Simulation summary

| formula | space group | theory | computed energy gap [eV] |
|---|---|---|---|
| NpFeSr2O6 | P21/c | r²SCAN+U | 1.14 |